DFT results

Q: What does r²SCAN give for Sn<sub>2</sub>CaPbO<sub>6</sub> (space group P4/mmm, tetragonal)?
A: The average electron effective mass is 0.27 m₀.

Q: What does MACE-MPA-0 (machine-learned potential) give for Hf4Zr2NbN7 (space group C2/m) (-1.5% uniaxial strain along [001])?
A: The E<sub>strained</sub> − E<sub>unstrained</sub> is 2.434 meV atom⁻¹ and the uniaxial stress (tension positive) is -4.439 GPa.